HSE06 predicts that Ga substituting for In (6-fold site) in intermetallic LaPdIn4 in P2_1/m (substitution level 1/16) has a ΔE_sub of 0.25 eV.
MACE-MPA-0 (machine-learned potential) gives In substituting for Au (11-fold site) in intermetallic ZrAu3Al2 in P6_3/mmc (substitution level 1/18) a ΔE_sub of 1.11 eV.
WC gives Hf substituting for Sr in strontium aluminum oxide SrAl4O7 in C2/c (substitution level 1/4) (remark: doubtful: it includes the strain energy of another functional's geometry) a ΔE_sub of 4.97 eV.
r2SCAN gives I substituting for S (next to 2 Hg, 1 Mg and 1 Zn) in magnesium mercury zinc sulfide Mg2Hg2ZnS5 in Cm (substitution level 1/15) a ΔE_sub of 1.34 eV.
SevenNet-0 (machine-learned potential) predicts that H substituting for O in Bi3Se3O in P6_3/m (substitution level 1/4) has a ΔE_sub of 2.72 eV.
HSE06 gives Cs substituting for K in K2HfH6 in P-62m (1 in 12) a ΔE_sub of 0.58 eV.
r2SCAN predicts that Cr substituting for Nb in NbIr in P4/mmm (1 in 16) has a ΔE_sub of 0.90 eV.
MS-B86bl gives In substituting for Pb in sodium lead sulfide Na2Pb2S3 in P-1 (substitution level 1/10) (remark: doubtful: it includes the strain energy of another functional's geometry) a ΔE_sub of 0.70 eV.